DFT-HSE06 predicts that CaMgTl2Br5Cl (P1) (remark: doubtful: it includes the strain energy of another functional's geometry) has a formation energy referenced to the R3̄ phases of CaMgTl₂Cl₆ and CaMgTl₂Br₆ of 0.422 meV per atom.